Computed values

Task: estimate the GGA-PBEsol result for a two-dimensional crystal of NbSe2 (biaxial strain ε∥ = +1%).
Answer: E_vac − EF 5.62 eV

Q: What does MACE-MPA-0 (machine-learned potential) give for NbO4Si in P2 (remark: without LO-TO splitting)?
A: The maximum zone-center phonon frequency (no LO-TO splitting) is 1013 cm⁻¹.

Task: estimate the GGA-PBEsol result for BaMnPb2 in I4/mmm (remark: not the ground state).
Answer: net magnetization 0.98 Bohr magnetons per atom

Q: What does GGA-PBE give for AgCuPd2 in C2/m (in the unit cell of Pd2AuAg)?
A: The theoretical E_gap is 0.00 eV.